Calculated properties

Q: What does r²SCAN+D4 give for Bi2Zn3S2Cl8 in C2/m, no. 12?
A: The E_form is -1.09 eV atom⁻¹.

Task: estimate the r2SCAN meta-GGA result for CrTa4C4 in I4/m, no. 87 (remark: doubtful: a missing or small moment may come from starting with too little spin, or none).
Answer: theoretical density 13.07 g/cc, average nearest-neighbor distance ⟨dNN⟩ 2.099 Å, cell parameter a 6.870 Å, lattice constant c 4.434 Å and average distance from the Cr site to its 4 nearest neighbors 2.116 Å

Task: estimate the GGA-PBEsol result for KBrF2 in R-3m, no. 166.
Answer: E_form -1.82 eV atom⁻¹

Task: estimate the HSEsol result for La2BiTe in Pmmm.
Answer: DOS near EF (about ±0.4 eV) 0.411 states/eV per atom

Q: What does vdW-DF2 give for Sn2IrMg in Cmcm, no. 63?
A: The E_form is -0.19 eV atom⁻¹.

Q: What does HSE06+D3(BJ) give for Zr3Se2Te4 in P-3m1, no. 164?
A: The bulk modulus B is 38 GPa.

Task: estimate the r2SCAN meta-GGA result for Ge4SSe2Te in P2/m, no. 10 (at 6 GPa).
Answer: volume per atom 20.8 Å³ per atom

Q: What does PET-MAD-S 1.6 (machine-learned potential) give for Al3In2P2Sb3 in R3m, no. 160?
A: The lowest optical-branch frequency at the BZ center (negative for an imaginary mode) is 29.77 cm-1.

Q: What does r2SCAN meta-GGA give for lanthanum yttriate in P3m1, no. 156?
A: The E_form is -3.79 eV atom⁻¹.

Q: What does PET-MAD-S 1.6 (machine-learned potential) give for PdMnN2 in I-42d, no. 122 (-1.2% uniaxial strain along [100])?
A: The volume per atom is 11.1 Å³ per atom.

Q: What does HSEsol+SOC give for ZnSnSb2 in I-42d (-3% biaxial strain in the (110) plane, other dimensions held)?
A: The calculated smallest direct gap is 0.557 eV, the strain energy per atom is 22.97 meV atom⁻¹ and the mean in-plane normal stress in the tension-positive convention is -4.261 GPa.
In the lab, unstrained ZnSnSb2 (chalcopyrite, I-42d) shows a band gap of 0.4 eV (298 K).

Q: What does r²SCAN+D3(BJ) give for auric chloride in P21/c, no. 14 (at 2 GPa)?
A: The calculated smallest direct gap is 1.477 eV.